Calculated properties

surface reaction Ni(CH3CH(CH3)NC(CH3)NC(CH3)CH3)(ads) → Ni(ads) + CH3CH(CH3)NC(CH3)NC(CH3)CH3(ads) on Ni2Al3(10-11) (Al termination) by RPBE//rev-vdW-DF2 (remark: the barrier may be far too high, as the top wasn't joined to the reactant; no saddle, as the path falls straight to the products) → maximum energy along the proposed reaction path, relative to the adsorbed reactant 0.57 eV
InGaZnO4 (amorphous, low density, 4.75 g/cm³), Zn atom (with a share of the trapped electrons; neighbours O at 1.97, 2.06 and 2.10 Å; nearest metal Ga at 2.45 Å; 2.72 Å from the defect) at interstitial H (charge -1; as a hydroxyl; nearest metals Zn at 2.6 Å, Zn at 2.7 Å, In at 3.0 Å, Ga at 3.5 Å and In at 3.8 Å) by r²SCAN (remark: such values missed their lab check; a learned potential made the glass; the structure isn't a minimum in HSE06; metals trap two of the electrons, and in HSE06 such forms are almost never as stable as charge +1; includes a lasting rearrangement of the glass) → ⁶⁷Zn C_Q 24.0 MHz, quadrupolar asymmetry 0.70
the reaction SiH3Cl* → SiH3* + Cl* on Si-terminated tetragonal WSi2(112) precovered with 6.4 Br per nm², 1.24 nm² cell by RPBE//rev-vdW-DF2 (remark: the layer has a lower arrangement that the search missed; the surface itself rearranges; the layer rearranges into a higher form than its reference, and a lower one may exist; it binds differently on the clean surface) → change in apparent activation energy relative to the clean surface, both measured from the gas phase 2.32 eV
the reaction TaI* → Ta* + I* on Al-terminated Al3Ta(110) precovered with 9.3 C per nm², 1.4 nm² cell by optB88-vdW//rev-vdW-DF2 (remark: the same calculation in rev-vdW-DF2 missed its lab check on clean surfaces' barriers; the surface itself rearranges; the layer rearranges into a lower form than its reference; the layer has a lower arrangement that the search missed; counts from the reactant's rearranged layer; the search may have missed a lower arrangement of the layer; may include a further rebuilding of the surface) → transition-state energy relative to the adsorbed reactant 0.63 eV
adsorbate-free cubic-phase TaN(100) with structural distortion, S atom (in OS; bonded to O, and to Ta of the surface) of reacted SOCl2 (split into OS (on Ta) and 2 × Cl (on Ta)), θ = 0.65 nm⁻² by RPBE ΔSCF on r2SCAN+rVV10 geometries (remark: not checked against measurements; the thin slab distorts; the surface is metastable, as it has a lower form; the slab is probably too thin, so it may be 0.4 eV off; other products may be lower) → vacuum-referenced S 2p3/2 BE shift (WF of the adsorbate-free surface added) from S coordinated to O and 2 Cl in SOCl2 vapor -8.75 eV
aqueous oxidation of the Si-B bond of SiH2(OH)-BH3⁻ (a cluster model of boron-doped silicon) by H2O2 with HF, microsolvated by 3 additional waters, 1 M etchant with its components preassociated, oxidation in a single step by DLPNO-CCSD(T)/CBS//B3LYP-D4 plus ωB97M-V/SMD solvation (remark: this method missed its lab check; another of the molecules may react from a side branch more easily; B3LYP-D4 and ωB97M-V disagree, so the saddle may be misplaced) → Gibbs free energy of activation ΔG‡ at 25 °C for the greatest climb from the reactants or any previously reached minimum 110.4 kJ/mol, per-bond log10 TST rate (rate in s⁻¹) for 1 M preassociated etchant at T = 25 °C -6.6
wurtzite ZnO (P63mc), Ag on Zn's site next to In on Zn's site, in its lowest form at each charge by r²SCAN (remark: not checked against measurements) → lowest eigenvalue of the elastic dipole tensor in charge state 0 (positive for lattice expansion) 12.6 eV, second-largest principal component of the elastic dipole tensor for charge state 0 (positive if the defect expands the lattice) 14.3 eV, maximum eigenvalue of the elastic dipole tensor Pij for q = 0 (positive = expansive) 14.3 eV
aqueous W-O scission with HCl as the etching species (WO2(OH)-OWO2OH cluster for WO3), 1 M pre-complexed etchant, +3 explicit H2O, new metal-ligand bond forms first by ωB97M-V/SMD//B3LYP-D4 (remark: this method missed its lab check; the change with temperature is unreliable; the metal has fewer neighbors than in many solids, so may react far more easily than its film; the metal may hold too few waters; ωB97M-V's barriers on metals are below measured ones; forms with a further bridge, which can be much lower, were left out) → Gibbs free energy of activation ΔG‡ at 80 °C for the greatest climb from the reactants or any previously reached minimum 47.8 kJ/mol, per-bond log10 TST rate (rate in s⁻¹) for 1 M preassociated etchant at T = 80 °C 5.8